Simulation summary

We ran GGA-PBEsol on a Ni7Al(100) slab [I4/mmm, No. 139] (7.0 Å film) and found that its net spin moment is 0.39 μB per atom. When the (110) surface of MgMnAu2 [Fm-3m] (6.8 Å film) is calculated with GGA-PBEsol, the DOS within ~0.2 eV of EF is 0.483 states/eV per atom and the highest spin moment of any atom is 4.085 Bohr magnetons. When FrAlPo2 [C2/c, No. 15] is calculated with GGA-PBEsol, the computed lowest direct bandgap is 1.462 eV. We ran r²SCAN on a Ru-on-Ir substitution (Ru_Ir) in MgIrZn2 [I4/mmm, No. 139] (1 in 9) and found that its substitution energy E_sub is 0.87 eV. When a Gd-on-La substitution (Gd_La) in La2Zr2O7 pyrochlore (1 in 8) is calculated with PET-OMat-S (machine-learned potential), the substitution energy E_sub is 0.33 eV. We ran r2SCAN0 on hexagonal CdS and found that its computed largest energy gap near the Fermi level is 3.145 eV and its computed energy separation between the highest filled and lowest empty states is 3.145 eV. As measured, CdS (P63mc) has a band gap of 2.42 eV (bulk). We ran B1WC on Lu4Te3S4 [C2/m, No. 12] and found that its strong-absorption onset (α = 10 μm⁻¹) is 2.333 eV, its power reflection coefficient at 589 nm is 28.23 %, its refractive index at 589 nm is 3.268, its optical extinction coefficient at a wavelength of 589 nm is 0.013, its refractive index at 193 nm is 2.218 and its optical extinction coefficient at a wavelength of 193 nm is 1.899. When substitutional Co (Co_Si) in BC8 Si (1 in 64) is calculated with GAM (remark: doubtful), the substitution energy E_sub is 1.42 eV. When Sn substituting for Rh in Sr3InRhO6 [R-3c] (1 in 4) is calculated with HSE, the computed largest energy gap near the Fermi level is 2.849 eV and the computed energy separation between the highest filled and lowest empty states is 0.000 eV. When Sc substituting for V in MoVSe2Te2 [P3m1] (1 in 4) is calculated with PET-OMat-S (machine-learned potential) (remark: doubtful: it includes the strain energy of another functional's geometry), the substitution energy E_sub is -0.90 eV. When a neutral Pb vacancy (V_Pb) (site 2 of 2) in ordered MgPbS1.75Se0.25 [C2/m, No. 12] (32-atom cell, from the pure elements) is calculated with GGA-PBEsol, the defect formation enthalpy ΔHf is 2.10 eV. We ran HSE on a neutral Rh-on-Mg antisite in MgZrRhAl [F-43m] (32-atom cell) and found that its computed largest energy gap near the Fermi level is 0.481 eV and its computed energy separation between the highest filled and lowest empty states is 0.000 eV. When a Cr-on-Sb substitution (Cr_Sb) in SnSb2Te4 [R-3m, No. 166] (1 in 8) is calculated with OFR2, the cell spin magnetic moment is 2.999 Bohr magnetons and the highest spin moment of any atom is 3.200 Bohr magnetons. We ran SOGGA on the (11-20) surface of RhPtCu2 [R3m] (5.3 Å film) and found that its DOS within ~0.2 eV of EF is 1.254 states/eV per atom. We ran MACE-MPA-0 (machine-learned potential) on As substituting for S (site 1 of 6) in NbWMoS6 [P3m1] (1 in 24) (remark: doubtful: it includes the strain energy of another functional's geometry) and found that its substitution energy E_sub is 1.53 eV. We ran r²SCAN on a SrMoNiP2(100) slab [I-4m2, No. 119] (7.8 Å film) and found that its WF is 4.00 eV. When a WRu2Al(110) slab [Fm-3m, No. 225] (8.6 Å film) is calculated with GGA-PBEsol, the computed bandgap is 0.00 eV. When a Zr-on-Sn substitution (Zr_Sn) in Sn2TiO4 [P4_2/mbc, No. 135] (1 in 8) is calculated with r²SCAN, the substitution energy E_sub is -2.22 eV. When a Ti-on-Bi substitution (Ti_Bi) (next to 6 Te) in Bi2Sb4Se3Te6 [P3m1, No. 156] (1 in 6) is calculated with r2SCAN+D3(BJ), the unit-cell parameter a is 4.222 angstrom, the unit cell dimension c is 30.21 angstrom, the average bond length at the dopant site (6 nearest neighbors) is 2.862 angstrom and the ΔV_atom/V_atom is -1.180 %. When Rb2BaSn2Se4 [C2/m, No. 12] is calculated with r²SCAN, the mean atomic volume is 34.8 A^3/atom. We ran rev-vdW-DF2 on a neutral H interstitial in 1T-CrTe2 [P-3m1] (27-atom cell) and found that its largest displacement of a host atom is 0.134 angstrom. We ran r²SCAN on the (10-11) surface of Sc4Ir2Pt [R-3m] (3.8 Å film) and found that its WF is 2.48 eV. We ran GGA-PBEsol on TiNb2C2 [C2/c, No. 15] and found that its bulk elastic modulus is 215 GPa. We ran r²SCAN on a Cr-on-Mo substitution (Cr_Mo) (site 1 of 2) in ZrV3Mo2N6 [P3m1, No. 156] (16.7% Cr) and found that its DOS within ~0.4 eV of EF is 0.531 states/eV per atom. We ran PBEsol+DMFT on Mn3Zn2Ga2 [C2/m, No. 12] and found that its largest persistent d-electron local moment in the paramagnet is 2.724 Bohr magnetons and its largest instantaneous d-shell moment m_inst is 3.074 Bohr magnetons. When BaCuSn [C2/m, No. 12] is calculated with GGA-PBEsol, the Debye characteristic temperature from elastic data is 164.8 K. We ran GGA-PBEsol on a Pt2Al3(11-20) slab [P-3m1, No. 164] (8.4 Å film) and found that its DOS within ~0.2 eV of EF is 0.279 states/eV per atom. We ran r²SCAN on the (100) surface of Hf3RhCo2 [Cmmm] (9.0 Å film) and found that its DOS within ~0.2 eV of EF is 0.581 states/eV per atom. When Pd substituting for Pt in BaMgPt2Al [I-4m2] (1 in 10) is calculated with r2SCAN+rVV10, the DOS within ~0.4 eV of EF is 0.432 states/eV per atom. We ran AM05 on a Se-on-Cl substitution (Se_Cl) (6-fold site) in Cs2ScCl5 [P4/mmm, No. 123] (1 in 20) and found that its computed largest energy gap near the Fermi level is 2.681 eV and its computed energy separation between the highest filled and lowest empty states is 0.000 eV. When a Ba4GeBr4(010) slab [C2/m, No. 12] (9.5 Å film) is calculated with r²SCAN, the surface energy σ is 0.40 J/m^2. When the (11-20) surface of ZnGeN2 [R3m] (6.4 Å film) is calculated with r²SCAN, the electron affinity χ is 4.77 eV.